SrAg₂GaIn [#44] by PET-OMAD-S (machine-learned potential) (remark: doubtful: it relaxed to a cell whose proportions differ from the given one's by over 8%) → lowest optical phonon at the zone centre (negative if imaginary) 65.25 cm⁻¹
SrCaPb₂TeSe₃ [#6] by GW (G0W0 from r2SCAN) → calculated band gap 2.23 eV
Sc₄Ir₃ [#166] by DFT-PBEsol → calculated band gap 0.00 eV
K₂Li₂HfTe₄ [#21] by DFT-HSE06 → calculated band gap 2.44 eV